HISS predicts that a (001)-oriented CsBr3 surface [Pnma] (14.3 Å film) has a computed Eg^dir of 4.071 eV.

DFT-PBEsol gives the (100) surface of CaCu2GeSe4 [I-42m] (9.1 Å film) a surface energy γ of 0.65 J m⁻².

N12 predicts that a (10-10)-oriented Al3MnZr3Si2 surface [P-62m] (22.7 Å film) (remark: doubtful: it includes the strain energy of another functional's geometry) has a surface energy γ of 2.06 J m⁻².

DFT-PBEsol gives a substitutional La impurity at the Ba site in CuBaGe3 [I4mm] (1 in 5) a density of states within about 0.4 eV of the Fermi energy of 0.282 states/eV per atom.

GAM gives a neutral Ta-on-Pt antisite (site 1 of 4) in NiPt9Ta2 [P4/mmm] (24-atom cell, from the pure elements) (remark: doubtful: it includes the strain energy of another functional's geometry) a formation enthalpy of -0.98 eV.

r2SCAN+SOC gives the (001) surface of CaRhSn2 [Cmcm] (14.9 Å film) a surface energy γ of 0.93 J m⁻².

LDA+U predicts that C substituting for S (site 4 of 5) in 15R-ZnS [R3m] (20% C) (remark: doubtful: the moment doesn't fit the electron count, so bands are partly filled on this k-mesh) has a total spin moment per cell of 0.561 μ_B and a max. atomic spin moment ms of 0.173 μ_B.

HSE03 predicts that GaAlAsSb [Cm] has a computed Eg of 0.00 eV.

DFT (r2SCAN) predicts that a (11-20)-oriented film of NiCaSi2 (about 8 Å thick (on the ordered crystal's own axes)) has a density of states within about 0.2 eV of the Fermi energy of 0.378 states/eV per atom.

mBEEF gives a substitutional Br impurity at the F site (site 2 of 5) in AgBaF5 [P-1] (1 in 20) a computed widest gap in the density of states around EF of 4.739 eV and a computed HOMO-LUMO gap of 1.381 eV.

mBEEF predicts that a (010)-oriented Zn2Fr2Te3 surface [C2/m] (6.7 Å film) (remark: doubtful: the cell's symmetry or starting geometry may have kept it from a lower structure) has an E_vac − E_CBM of 2.44 eV.

revTPSS predicts that a substitutional Pb impurity at the Al site (site 3 of 4) in Al4Ga2P5As [Cm] (1 in 12) (remark: doubtful: it includes the strain energy of another functional's geometry) has a substitution energy E_sub of 2.65 eV.

TM gives a substitutional Sn impurity at the Mg site in Pt9YMg2 [P4/mmm] (1 in 4) (remark: doubtful: it includes the strain energy of another functional's geometry) a substitution energy E_sub of 0.03 eV.

DFT (r2SCAN) gives a (100)-oriented Zn3SSe2 surface [I-4m2] (5.9 Å film) a computed Eg^dir of 2.521 eV.

HISS predicts that Ni3IrSi4 [R3] has a density of states within about 0.4 eV of the Fermi energy of 0.173 states/eV per atom.

BEEF-vdW gives a substitutional As impurity at the Si site in VSr3Si2O8 [P-3m1] (1 in 6) a total spin moment per cell of 8 μ_B and a max. atomic spin moment ms of 2.387 μ_B.